## Co substituting for Al at the coincidence interface of RuAl(110) with Si-terminated 3C-SiC(111), one solute atom per 1.64 nm², matched at 13:20 surface cells, rotated by 16.1°, SiC strained by 0.8% and -1.3%
RPBE results
remark: not checked against measurements; an idealized interface, with no sites tried inside the SiC
segregation energy from a substitutional site in bulk RuAl (negative if bound) (most stable site): -0.72 eV

## substitutional W on Ru sites at the RuAl(110)/O-terminated α-quartz SiO$_2$(0001) coincidence interface, substitutional on Ru (2.5 Å from the interface plane, one solute per 1.26 nm²), 10:6 commensurate cells, misorientation 0°, SiO$_2$ strains 1.1% and -1%
r²SCAN results
remark: not checked against measurements; an idealized interface, with no sites tried inside the SiO2; the partner has distorted; may not be fully relaxed; the host has moments that may be an artifact; the interface was relaxed in a higher electronic state
segregation energy from a substitutional site in bulk RuAl (negative if bound): -2.56 eV

## Ni substituting for Ru at the Σ5 (210)[001] symmetric tilt grain boundary in CsCl-type RuAl, substituting on the most compressed Ru site, one solute atom per 1.19 nm²
r²SCAN results
remark: not checked against measurements
segregation energy from a substitutional site in bulk RuAl (negative if bound): 0.12 eV

## W substituting for Al at the coincidence interface of RuAl(110) with N-terminated TiN(111), solute on the most open Al site, one per 1.64 nm², 13:21 cell match, 11.3° rotation, TiN strain 1.7% and -1.2%
r²SCAN results
remark: not checked against measurements; an idealized interface, with no sites tried inside the TiN
segregation energy from a substitutional site in bulk RuAl (negative if bound): 0.31 eV